Calculated properties

1. K2TlTiCl6 in P-1: r2SCAN+U+rVV10 sizes of spin moments (with spin-orbit coupling, Ti) 0.83 μB, net spin moment (with spin-orbit coupling) 1.00 μB per formula unit
2. SrPa2Cl11 in I4/mcm: r2SCAN+rVV10 volume 33 Å³/atom
3. ordered K1.5Na0.5SeO3 in P-3m1: r2SCAN shifted to the HSE06 gap onset of direct absorption at 1 per μm 5.75 eV, calculated onset above band gap 0.20 eV, onset of direct absorption at 10 per μm 5.85 eV, direct absorption at 589 nm 0.00 per μm, efficiency of an ideal solar cell 0.5 μm thick by direct absorption 0.0 %
4. BiSc3PO in P21/m: DFT (r2SCAN) interband ε2 (3 eV) 10, interband ε2 (5 eV) 7.2